First-principles data

| Crystal | Space group | System | Functional | Result |
|---|---|---|---|---|
| Ir1 O4 Ti1 | Cmmm | In_Ir center, 1 of 4 replaced | r²SCAN+SOC | N(E) within ~0.4 eV of E_F 0.297 states/eV per atom |
| Al1 B1 N1 P1 | P3m1 | - | PBE+D3(BJ) | theoretical largest eigenvalue gap in the neighborhood of the Fermi level 0.571 eV; theoretical gap between the highest occupied and lowest unoccupied levels 0.571 eV |